| Crystal | Space group | System | Theory | Remark | Result |
|---|---|---|---|---|---|
| HfZrO4 | Pc | W on Hf's site next to interstitial H, polar orthorhombic phase, Hf and Zr in alternate (001) planes, charge 0, C1 symmetry, atom: the defect's H, with 1 W, 2 O and 1 Zr as neighbours | DFT-r2SCAN | - | on-site force constant (stiffest axis, with all other atoms held) 16.1 eV/Å²; on-site force constant (middle axis, with all other atoms held) 5.77 eV/Å²; on-site force constant (softest axis, with all other atoms held) 5.21 eV/Å²; harmonic zero-point energy with H less that with D 81 meV |
| diamond cubic Si | - | Li$_{\mathrm{i}}$–Pt$_{\mathrm{Si}}$ pair, charge -1, Cs symmetry, atom: the defect's Li, with 1 Pt and 9 Si as neighbours | DFT-r2SCAN | the ground state's spin is unsure | on-site force constant (stiffest axis, with all other atoms held) 5.52 eV/Å²; on-site force constant (middle axis, with all other atoms held) 4.02 eV/Å²; on-site force constant (softest axis, with all other atoms held) 4.01 eV/Å² |